First-principles data

Zn4SSe2Te (Amm2) by LDA → formation energy -0.61 eV per atom
SrTiGa4 (P6/mmm) by PBE → DOS within ~0.2 eV of EF 0.670 states/eV per atom